monoclinic (NO2)BF4 (P21/c) | r2SCAN+rVV10 | shear modulus G: 10.0 GPa | modulus of elasticity in tension: 26.0 GPa | negative ratio of transverse to axial strain: 0.30 | volumetric mass density: 2.34 g cm⁻³ | inverse volume compressibility: 19.8 GPa | universal anisotropic index: 1.3
La4PtTe2Se (P2/m) | r2SCAN+rVV10 | shear modulus G: 27.9 GPa | modulus of elasticity in tension: 72.7 GPa | negative ratio of transverse to axial strain: 0.31 | volumetric mass density: 7.25 g cm⁻³ | inverse volume compressibility: 62.2 GPa | universal anisotropic index: 0.90
monoclinic calcium yttrium scandium selenide CaYSc2Se4 (P2/m) | r²SCAN | shear modulus G: 44.3 GPa | modulus of elasticity in tension: 111 GPa | negative ratio of transverse to axial strain: 0.26 | volumetric mass density: 4.95 g cm⁻³ | inverse volume compressibility: 76.7 GPa | universal anisotropic index: 1.3
tetragonal scandium hafnium silicide ScHf2Si2 (P4/mbm) | r²SCAN | shear modulus G: 92.0 GPa | modulus of elasticity in tension: 224 GPa | negative ratio of transverse to axial strain: 0.22 | volumetric mass density: 8.36 g cm⁻³ | inverse volume compressibility: 132 GPa | universal anisotropic index: 0.33
monoclinic caesium trifluoromethoxide (CsCOF3) (P21/c) | r²SCAN | shear modulus G: 4.5 GPa | modulus of elasticity in tension: 12.4 GPa | negative ratio of transverse to axial strain: 0.37 | volumetric mass density: 3.32 g cm⁻³ | inverse volume compressibility: 15.2 GPa | universal anisotropic index: 1.5
tetragonal lanthanum nickel zinc silicide La2Ni4ZnSi3 (P-4m2) | r²SCAN | shear modulus G: 45.2 GPa | modulus of elasticity in tension: 121 GPa | negative ratio of transverse to axial strain: 0.34 | volumetric mass density: 6.75 g cm⁻³ | inverse volume compressibility: 125 GPa | universal anisotropic index: 1.4
monoclinic silver rhodium fluoride AgRhF4 (C2/c) | r²SCAN | shear modulus G: 13.0 GPa | modulus of elasticity in tension: 35.2 GPa | negative ratio of transverse to axial strain: 0.36 | volumetric mass density: 5.53 g cm⁻³ | inverse volume compressibility: 33.2 GPa | universal anisotropic index: 3.3
monoclinic scandium hafnium titanium nitride Sc2Hf3TiN6 (C2/m) | r²SCAN | shear modulus G: 183 GPa | modulus of elasticity in tension: 442 GPa | negative ratio of transverse to axial strain: 0.21 | volumetric mass density: 9.36 g cm⁻³ | inverse volume compressibility: 250 GPa | universal anisotropic index: 0.04